Relaxed structures from a DFT study of Ag on Si's site at the Frank partial of interstitial type in Si (Fd-3m)

They can include metastable forms and reference structures, such as a clean host or a free molecule. Learned potentials proposed many of the starting structures, and made any amorphous part.

The defect in the dipole's cell (AgSi623, charge +1), relaxed in r2SCAN:
624
Lattice="20.0514 -20.3168 -0.0005 20.2121 20.3168 -0.0013 0 0 15.3992" pbc="T T T"
Si 25.361 -12.389 0.02
Si 18.653 -9.755 0.02
Si 14.122 -9.157 0.008
Si 20.903 -9.007 0.037
Si 14.141 -6.767 0.044
Si 25.569 6.788 0.032
Si 18.8 9.015 0.035
Si 25.583 9.181 -0.001
Si 21.049 9.766 0.014
Si 14.334 12.392 0.019
Si 25.378 -10.044 0.052
Si 27.667 -9.517 0.092
Si 27.665 -7.131 0.101
Si 20.933 -6.655 0.072
Si 29.93 -6.539 0.102
Si 23.214 -5.968 0.086
Si 16.376 -5.895 0.065
Si 29.969 -4.129 0.127
Si 23.268 -3.591 0.118
Si 16.39 -3.516 0.113
Si 25.564 -2.897 0.133
Si 11.802 -2.813 0.12
Si 18.671 -2.738 0.118
Si 21.048 2.748 0.114
Si 27.925 2.843 0.1
Si 23.328 3.527 0.099
Si 16.456 3.599 0.131
Si 23.336 5.909 0.055
Si 16.498 5.974 0.093
Si 9.776 6.558 0.126
Si 18.777 6.664 0.071
Si 12.042 7.137 0.111
Si 12.038 9.52 0.091
Si 14.324 10.048 0.054
Si 25.629 -0.479 0.208
Si 18.725 -0.367 0.179
Si 21.005 0.376 0.171
Si 14.168 2.891 0.161
Si 9.756 4.16 0.175
Si 27.927 0.34 0.307
Si 14.178 0.471 0.274
Si 11.915 -0.296 0.425
Si 8.291 -1.34 1.474
Si 6.002 -1.136 1.602
Si 31.519 1.467 1.562
Si 33.726 -1.108 1.714
Si 5.947 1.126 1.667
Si 33.756 1.163 1.699
Si 3.836 1.957 1.748
Si 37.78 1.98 1.738
Si 22.067 18.349 1.739
Si 19.72 -19.144 1.759
Si 17.552 -15.994 1.847
Si 6.382 -4.767 1.843
Si 8.501 -3.636 1.842
Si 35.832 -1.96 1.772
Si 22.125 16.007 1.838
Si 19.914 19.159 1.76
Si 24.114 -16.059 1.877
Si 19.749 -15.203 1.863
Si 13.101 -13.169 1.882
Si 26.442 -13.25 1.944
Si 19.753 -12.87 1.903
Si 15.279 -12.21 1.897
Si 21.989 -12.142 1.922
Si 15.285 -9.857 1.931
Si 10.811 -9.569 1.896
Si 17.512 -9.007 1.948
Si 10.86 -7.189 1.891
Si 33.345 -4.767 1.923
Si 35.638 -4.261 1.881
Si 31.225 3.731 1.885
Si 6.36 4.74 1.902
Si 33.326 4.831 1.857
Si 28.843 7.222 1.887
Si 22.198 9.027 1.941
Si 28.89 9.6 1.893
Si 24.425 9.888 1.92
Si 17.705 12.148 1.918
Si 24.431 12.245 1.886
Si 19.94 12.878 1.897
Si 26.613 13.224 1.867
Si 19.932 15.209 1.857
Si 28.742 -10.44 2.021
Si 22.015 -9.806 1.959
Si 24.292 -9.179 1.979
Si 31.001 -7.488 2.017
Si 24.319 -6.815 2.009
Si 17.53 -6.647 1.986
Si 26.601 -6.197 2.029
Si 12.982 -6.029 1.972
Si 19.793 -5.876 2
Si 12.971 -3.593 2.035
Si 19.83 -3.513 2.036
Si 22.122 -2.785 2.045
Si 15.233 -2.736 2.045
Si 24.492 2.748 2.025
Si 19.892 3.525 2.034
Si 26.745 3.616 2.012
Si 19.921 5.889 1.997
Si 26.728 6.053 1.96
Si 13.108 6.203 2.04
Si 22.183 6.665 1.976
Si 15.39 6.82 2.014
Si 8.696 7.494 2.036
Si 15.411 9.183 1.981
Si 17.686 9.812 1.957
Si 10.957 10.444 2.016
Si 13.262 13.233 1.958
Si 26.655 -3.79 2.055
Si 28.936 -3.132 2.093
Si 22.176 -0.41 2.084
Si 24.464 0.348 2.11
Si 17.58 0.419 2.111
Si 17.602 2.795 2.057
Si 10.79 3.153 2.134
Si 13.071 3.795 2.077
Si 15.311 -0.341 2.17
Si 28.892 -0.691 2.365
Si 10.872 0.715 2.426
Si 8.817 -0.07 3.338
Si 30.913 0.128 3.344
Si 5.021 -1.926 3.549
Si 32.547 -1.568 3.643
Si 7.141 1.594 3.589
Si 34.712 1.955 3.625
Si 20.742 -18.341 3.69
Si 2.862 -1.158 3.655
Si 36.836 -1.145 3.691
Si 2.829 1.157 3.672
Si 36.847 1.172 3.693
Si 18.922 18.345 3.697
Si 20.825 -15.999 3.784
Si 23.044 -15.262 3.805
Si 16.473 -15.218 3.782
Si 16.439 -12.896 3.819
Si 23.078 -12.946 3.844
Si 18.651 -12.092 3.833
Si 11.96 -10.219 3.825
Si 9.71 -6.538 3.806
Si 5.178 -4.216 3.758
Si 9.728 -4.146 3.791
Si 32.267 -3.864 3.824
Si 7.439 3.881 3.824
Si 29.966 4.204 3.804
Si 34.52 4.247 3.772
Si 29.985 6.585 3.812
Si 32.126 7.735 3.806
Si 25.582 9.183 3.849
Si 27.741 10.256 3.817
Si 21.051 12.107 3.826
Si 27.786 12.62 3.798
Si 16.619 12.947 3.845
Si 23.263 12.919 3.807
Si 23.222 15.241 3.769
Si 16.649 15.261 3.809
Si 18.865 16.003 3.783
Si 25.36 -12.39 3.87
Si 25.377 -10.045 3.903
Si 18.656 -9.751 3.87
Si 27.664 -9.518 3.942
Si 14.122 -9.157 3.858
Si 20.905 -9.005 3.887
Si 14.141 -6.766 3.894
Si 20.932 -6.654 3.921
Si 23.212 -5.966 3.936
Si 16.376 -5.895 3.914
Si 27.91 2.844 3.949
Si 23.327 3.527 3.944
Si 23.336 5.909 3.903
Si 16.498 5.974 3.942
Si 18.778 6.664 3.919
Si 25.567 6.79 3.88
Si 18.801 9.015 3.884
Si 12.038 9.521 3.94
Si 21.049 9.766 3.863
Si 14.327 10.039 3.909
Si 14.342 12.379 3.879
Si 27.663 -7.133 3.952
Si 29.929 -6.551 3.958
Si 29.95 -4.149 3.994
Si 23.262 -3.59 3.968
Si 16.391 -3.515 3.962
Si 25.551 -2.882 3.985
Si 11.802 -2.813 3.97
Si 18.672 -2.737 3.965
Si 18.732 -0.366 4.02
Si 21.016 0.375 4.005
Si 21.049 2.748 3.96
Si 14.168 2.891 4.01
Si 16.456 3.599 3.979
Si 9.755 4.159 4.025
Si 9.775 6.557 3.976
Si 12.041 7.137 3.96
Si 25.553 -0.459 4.084
Si 14.177 0.47 4.122
Si 27.815 0.32 4.21
Si 11.915 -0.297 4.274
Si 8.284 -1.34 5.325
Si 31.394 1.37 5.332
Si 5.995 -1.136 5.455
Si 5.935 1.126 5.52
Si 33.68 1.163 5.498
Si 19.761 -19.147 5.632
Si 35.845 -1.95 5.619
Si 33.741 -1.103 5.568
Si 3.821 1.955 5.605
Si 37.837 1.985 5.622
Si 22.077 18.345 5.595
Si 19.928 19.158 5.621
Si 24.11 -16.061 5.728
Si 17.563 -15.99 5.702
Si 19.757 -15.2 5.717
Si 13.085 -13.195 5.727
Si 15.269 -12.224 5.746
Si 10.811 -9.567 5.747
Si 10.86 -7.188 5.742
Si 6.38 -4.766 5.694
Si 33.333 -4.736 5.75
Si 35.63 -4.253 5.727
Si 8.5 -3.635 5.692
Si 31.194 3.667 5.696
Si 33.311 4.795 5.7
Si 28.836 7.232 5.741
Si 28.887 9.608 5.745
Si 24.429 12.247 5.737
Si 19.942 12.876 5.749
Si 26.612 13.225 5.718
Si 19.937 15.208 5.713
Si 22.13 16.005 5.691
Si 26.44 -13.251 5.794
Si 19.757 -12.868 5.755
Si 21.992 -12.141 5.773
Si 15.278 -9.868 5.78
Si 22.014 -9.806 5.809
Si 24.29 -9.18 5.829
Si 17.507 -9.014 5.798
Si 17.525 -6.653 5.836
Si 12.983 -6.028 5.822
Si 19.788 -5.88 5.849
Si 6.357 4.739 5.752
Si 19.92 5.889 5.846
Si 26.721 6.054 5.81
Si 22.182 6.665 5.825
Si 22.197 9.028 5.79
Si 15.414 9.177 5.835
Si 17.689 9.81 5.809
Si 24.423 9.89 5.77
Si 17.708 12.145 5.772
Si 13.257 13.252 5.795
Si 28.741 -10.442 5.87
Si 31.003 -7.494 5.871
Si 24.314 -6.817 5.859
Si 26.595 -6.2 5.879
Si 26.633 -3.792 5.905
Si 12.972 -3.593 5.884
Si 19.823 -3.517 5.886
Si 28.912 -3.146 5.95
Si 22.112 -2.787 5.895
Si 15.234 -2.736 5.894
Si 22.139 -0.411 5.945
Si 24.476 2.75 5.879
Si 17.602 2.794 5.905
Si 19.89 3.525 5.882
Si 26.733 3.616 5.862
Si 13.072 3.794 5.926
Si 13.109 6.201 5.888
Si 15.392 6.816 5.866
Si 8.695 7.494 5.886
Si 10.959 10.441 5.868
Si 15.312 -0.341 6.016
Si 17.582 0.418 5.954
Si 24.406 0.352 5.98
Si 10.791 3.152 5.984
Si 28.826 -0.705 6.216
Si 10.875 0.714 6.275
Si 8.819 -0.071 7.185
Si 30.86 0.085 7.172
Si 5.018 -1.926 7.405
Si 7.146 1.595 7.434
Si 34.651 1.947 7.445
Si 32.527 -1.58 7.473
Si 2.858 -1.159 7.517
Si 36.832 -1.142 7.545
Si 2.829 1.155 7.542
Si 36.801 1.173 7.523
Si 20.74 -18.344 7.573
Si 20.824 -16.001 7.64
Si 16.466 -15.226 7.632
Si 5.177 -4.215 7.61
Si 9.728 -4.145 7.64
Si 29.963 4.179 7.635
Si 34.508 4.24 7.62
Si 27.785 12.622 7.649
Si 23.222 15.24 7.623
Si 18.859 16.006 7.632
Si 18.917 18.349 7.553
Si 23.043 -15.263 7.657
Si 16.432 -12.903 7.668
Si 23.077 -12.948 7.696
Si 25.358 -12.393 7.72
Si 18.645 -12.097 7.683
Si 11.959 -10.227 7.673
Si 18.652 -9.756 7.72
Si 14.12 -9.161 7.708
Si 20.9 -9.009 7.737
Si 14.139 -6.77 7.744
Si 9.709 -6.537 7.656
Si 32.254 -3.875 7.669
Si 7.44 3.881 7.673
Si 29.987 6.57 7.652
Si 25.562 6.794 7.73
Si 32.125 7.725 7.654
Si 18.802 9.013 7.736
Si 25.58 9.185 7.698
Si 21.049 9.765 7.714
Si 27.739 10.257 7.669
Si 21.052 12.106 7.678
Si 14.337 12.392 7.72
Si 23.263 12.919 7.66
Si 16.617 12.951 7.694
Si 16.643 15.266 7.655
Si 25.374 -10.049 7.752
Si 27.661 -9.522 7.791
Si 27.657 -7.139 7.801
Si 20.926 -6.658 7.771
Si 29.923 -6.559 7.808
Si 23.206 -5.971 7.786
Si 16.374 -5.898 7.765
Si 29.938 -4.159 7.842
Si 23.248 -3.596 7.819
Si 16.388 -3.518 7.812
Si 25.534 -2.887 7.837
Si 11.803 -2.813 7.819
Si 18.667 -2.739 7.816
Si 21.039 2.748 7.811
Si 27.894 2.834 7.796
Si 23.315 3.531 7.795
Si 16.458 3.596 7.83
Si 23.33 5.911 7.754
Si 16.5 5.97 7.793
Si 9.776 6.557 7.825
Si 18.779 6.662 7.771
Si 12.043 7.135 7.809
Si 12.039 9.517 7.789
Si 14.325 10.047 7.754
Si 25.518 -0.464 7.933
Si 18.714 -0.368 7.874
Si 20.988 0.376 7.861
Si 14.169 2.891 7.86
Si 9.756 4.159 7.874
Si 14.182 0.471 7.971
Si 11.918 -0.297 8.123
Si 27.773 0.309 8.056
Si 31.379 1.371 9.135
Si 8.291 -1.34 9.173
Si 6.002 -1.136 9.305
Si 33.657 1.16 9.345
Si 33.709 -1.106 9.413
Si 5.953 1.126 9.37
Si 19.698 -19.146 9.491
Si 6.382 -4.766 9.544
Si 8.501 -3.635 9.542
Si 35.819 -1.945 9.467
Si 3.843 1.957 9.456
Si 37.75 1.973 9.488
Si 31.185 3.662 9.536
Si 22.124 16.007 9.542
Si 22.06 18.349 9.454
Si 19.905 19.158 9.484
Si 24.114 -16.059 9.579
Si 17.547 -15.999 9.556
Si 19.745 -15.207 9.568
Si 26.442 -13.252 9.644
Si 13.083 -13.204 9.578
Si 19.748 -12.875 9.606
Si 15.264 -12.23 9.596
Si 21.984 -12.147 9.623
Si 15.276 -9.872 9.63
Si 10.81 -9.571 9.595
Si 17.504 -9.017 9.648
Si 10.859 -7.19 9.591
Si 33.329 -4.737 9.597
Si 35.624 -4.251 9.575
Si 6.36 4.739 9.602
Si 33.304 4.784 9.553
Si 28.838 7.216 9.585
Si 22.197 9.027 9.643
Si 28.888 9.598 9.593
Si 24.423 9.888 9.622
Si 17.705 12.149 9.623
Si 24.431 12.245 9.588
Si 19.939 12.879 9.599
Si 26.612 13.226 9.569
Si 13.255 13.251 9.643
Si 19.931 15.21 9.562
Si 28.741 -10.444 9.72
Si 22.009 -9.812 9.659
Si 24.285 -9.186 9.679
Si 31.003 -7.504 9.716
Si 24.307 -6.824 9.708
Si 17.523 -6.656 9.686
Si 26.588 -6.209 9.727
Si 12.982 -6.03 9.672
Si 19.785 -5.883 9.7
Si 12.972 -3.594 9.735
Si 19.818 -3.52 9.737
Si 22.105 -2.791 9.747
Si 15.233 -2.737 9.745
Si 24.465 2.748 9.726
Si 19.89 3.524 9.737
Si 26.72 3.618 9.706
Si 19.92 5.888 9.699
Si 26.717 6.053 9.656
Si 13.11 6.202 9.739
Si 22.182 6.665 9.679
Si 15.392 6.817 9.713
Si 8.696 7.493 9.735
Si 15.413 9.179 9.679
Si 17.687 9.812 9.658
Si 10.959 10.435 9.715
Si 26.621 -3.804 9.751
Si 28.896 -3.158 9.791
Si 22.118 -0.414 9.793
Si 17.58 0.418 9.812
Si 24.374 0.351 9.824
Si 17.601 2.794 9.758
Si 10.791 3.152 9.833
Si 13.072 3.794 9.776
Si 15.311 -0.342 9.87
Si 28.793 -0.714 10.033
Si 10.878 0.714 10.124
Si 8.824 -0.073 11.036
Si 30.816 0.093 10.969
Si 5.023 -1.927 11.252
Si 32.484 -1.575 11.321
Si 7.154 1.594 11.288
Si 20.745 -18.344 11.4
Si 2.865 -1.159 11.361
Si 36.779 -1.148 11.413
Si 2.833 1.155 11.376
Si 36.707 1.167 11.405
Si 34.52 1.905 11.364
Si 18.879 18.352 11.414
Si 20.824 -16.001 11.488
Si 23.042 -15.263 11.506
Si 16.447 -15.24 11.484
Si 16.42 -12.914 11.52
Si 23.076 -12.949 11.544
Si 18.635 -12.105 11.533
Si 11.96 -10.225 11.522
Si 9.71 -6.538 11.505
Si 5.177 -4.216 11.459
Si 9.729 -4.146 11.49
Si 32.25 -3.876 11.514
Si 7.442 3.881 11.523
Si 29.957 4.17 11.479
Si 34.485 4.214 11.48
Si 29.992 6.566 11.502
Si 32.123 7.725 11.503
Si 25.582 9.181 11.549
Si 27.742 10.253 11.518
Si 21.051 12.107 11.527
Si 27.787 12.618 11.497
Si 23.262 12.919 11.508
Si 16.613 12.954 11.544
Si 23.221 15.24 11.471
Si 16.637 15.271 11.506
Si 18.853 16.007 11.482
Si 25.357 -12.394 11.569
Si 25.373 -10.051 11.601
Si 18.647 -9.762 11.57
Si 27.659 -9.525 11.64
Si 14.12 -9.161 11.557
Si 20.897 -9.014 11.587
Si 27.656 -7.144 11.648
Si 14.14 -6.769 11.594
Si 20.924 -6.663 11.621
Si 29.924 -6.573 11.649
Si 23.202 -5.977 11.636
Si 16.374 -5.897 11.615
Si 27.882 2.836 11.634
Si 23.335 5.909 11.607
Si 16.498 5.974 11.642
Si 18.778 6.663 11.621
Si 25.567 6.789 11.583
Si 18.801 9.014 11.585
Si 12.039 9.519 11.641
Si 21.048 9.766 11.564
Si 14.326 10.042 11.6
Si 14.337 12.384 11.565
Si 29.938 -4.181 11.673
Si 23.246 -3.602 11.669
Si 16.389 -3.518 11.663
Si 25.532 -2.9 11.686
Si 11.803 -2.813 11.67
Si 18.669 -2.739 11.669
Si 18.722 -0.368 11.731
Si 21.001 0.375 11.725
Si 21.045 2.747 11.665
Si 14.168 2.891 11.711
Si 23.323 3.528 11.653
Si 16.456 3.599 11.681
Si 9.757 4.16 11.724
Si 9.777 6.558 11.675
Si 12.042 7.136 11.66
Si 25.485 -0.481 11.763
Si 27.713 0.315 11.845
Si 14.18 0.471 11.823
Si 11.917 -0.296 11.974
Si 8.292 -1.342 13.023
Si 31.099 1.296 13.021
Si 6.004 -1.137 13.153
Si 5.948 1.126 13.217
Si 19.725 -19.148 13.316
Si 35.732 -1.931 13.334
Si 33.584 -1.126 13.316
Si 33.424 1.138 13.263
Si 3.836 1.957 13.299
Si 37.787 1.974 13.301
Si 22.068 18.346 13.294
Si 19.917 19.157 13.318
Si 24.114 -16.06 13.427
Si 17.551 -15.999 13.4
Si 19.746 -15.204 13.415
Si 13.072 -13.207 13.43
Si 15.257 -12.232 13.446
Si 10.811 -9.57 13.445
Si 10.859 -7.19 13.44
Si 6.382 -4.768 13.393
Si 33.33 -4.755 13.439
Si 35.616 -4.245 13.425
Si 8.501 -3.637 13.392
Si 31.151 3.63 13.394
Si 33.276 4.776 13.399
Si 28.847 7.216 13.439
Si 28.89 9.596 13.442
Si 24.431 12.245 13.437
Si 19.939 12.879 13.448
Si 26.613 13.223 13.417
Si 19.931 15.21 13.409
Si 22.125 16.005 13.39
Si 26.441 -13.251 13.493
Si 19.751 -12.873 13.453
Si 21.986 -12.145 13.471
Si 15.275 -9.873 13.48
Si 22.011 -9.81 13.509
Si 24.288 -9.184 13.528
Si 17.503 -9.017 13.498
Si 17.524 -6.655 13.536
Si 12.982 -6.029 13.521
Si 6.36 4.739 13.451
Si 19.921 5.889 13.548
Si 26.729 6.05 13.509
Si 22.183 6.665 13.528
Si 22.198 9.027 13.491
Si 15.411 9.182 13.53
Si 17.687 9.811 13.506
Si 24.424 9.888 13.471
Si 17.705 12.147 13.469
Si 13.253 13.241 13.484
Si 28.74 -10.443 13.569
Si 30.998 -7.498 13.57
Si 24.312 -6.822 13.557
Si 26.594 -6.209 13.576
Si 19.788 -5.881 13.551
Si 26.643 -3.805 13.598
Si 12.972 -3.594 13.584
Si 19.824 -3.517 13.588
Si 28.924 -3.148 13.603
Si 22.114 -2.789 13.6
Si 15.233 -2.736 13.595
Si 24.486 2.745 13.582
Si 17.601 2.795 13.608
Si 19.89 3.525 13.587
Si 26.743 3.613 13.567
Si 13.072 3.796 13.627
Si 13.109 6.203 13.589
Si 15.391 6.819 13.564
Si 8.695 7.493 13.585
Si 10.957 10.438 13.568
Si 28.839 -0.705 13.7
Si 22.15 -0.412 13.657
Si 15.311 -0.341 13.721
Si 24.426 0.346 13.694
Si 17.58 0.419 13.663
Si 10.791 3.153 13.683
Si 10.876 0.715 13.974
Si 8.822 -0.072 14.886
Si 5.023 -1.927 15.099
Ag 30.624 0.128 15.13
Si 7.149 1.595 15.135
Si 34.586 1.937 15.123
Si 20.745 -18.342 15.242
Si 2.866 -1.159 15.206
Si 36.797 -1.143 15.233
Si 2.832 1.155 15.223
Si 36.752 1.174 15.2
Si 18.892 18.351 15.241
Si 20.826 -15.999 15.334
Si 16.452 -15.23 15.326
Si 5.178 -4.216 15.308
Si 9.729 -4.147 15.34
Si 32.432 -1.62 15.271
Si 34.491 4.236 15.314
Si 27.787 12.618 15.346
Si 23.222 15.24 15.32
Si 16.639 15.265 15.348
Si 18.854 16.007 15.329
Si 23.045 -15.26 15.354
Si 16.429 -12.905 15.365
Si 23.079 -12.945 15.393
Si 18.642 -12.097 15.381
Si 11.962 -10.221 15.372
Si 9.71 -6.538 15.355
Si 32.313 -3.91 15.389
Si 7.441 3.881 15.373
Si 29.989 4.178 15.362
Si 30.001 6.569 15.357
Si 32.127 7.733 15.358
Si 27.743 10.252 15.366
Si 21.051 12.106 15.375
Si 23.263 12.918 15.358
Si 16.614 12.95 15.389
